Calculated properties

Q: What does r²SCAN+rVV10 give for orthorhombic SnS(100) on orthorhombic InS(010), fit 2?
A: The work of separation (WoS) is 0.264 J/m2, the shortest distance across the interface is 3.32 angstrom and the interfacial dipole shift is -0.529 eV.

Task: estimate the r²SCAN+rVV10 result for I-4 ZnIn2Se4(001) on Fd-3m Ge(100), fit 3.
Answer: work of separation (WoS) 0.899 J/m2, shortest distance across the interface 2.52 angstrom and interfacial dipole shift -0.118 eV

Q: What does r²SCAN+rVV10 give for F-43m CdS(100) on C2/m Ga4GeO8(001), fit 2?
A: The work of separation (WoS) is 1.07 J/m2, the shortest distance across the interface is 2.18 angstrom and the interfacial dipole shift is -0.00726 eV.

Task: estimate the r²SCAN+rVV10 result for trigonal ZrTe2(0001) on orthorhombic AlInN2(110) [wurtzite (10-10)] (remark: this method failed a lab check: work of separation).
Answer: work of separation (WoS) 0.553 J/m2

Task: estimate the r²SCAN+rVV10 result for tetragonal OsAl2(001) on cubic InSb(110).
Answer: work of separation (WoS) 1.35 J/m2, shortest distance across the interface 2.68 angstrom and interfacial dipole shift -1.24 eV

Task: estimate the r²SCAN+rVV10 result for Fm-3m SrO(100) on R-3c Ga2O3(01-12).
Answer: work of separation (WoS) 2.37 J/m2, shortest distance across the interface 2.04 angstrom and interfacial dipole shift -3.06 eV

Task: estimate the r²SCAN+rVV10 result for hexagonal Nb4AlC3(0001) on tetragonal AgGaSe2(103), fit 2 (remark: this method failed a lab check: work of separation).
Answer: work of separation (WoS) 2.66 J/m2

Q: What does r²SCAN+rVV10 give for orthorhombic CaMnO3(010) on tetragonal SmSF(001)?
A: The work of separation (WoS) is 1.91 J/m2, the shortest distance across the interface is 2.29 angstrom and the interfacial dipole shift is -0.935 eV.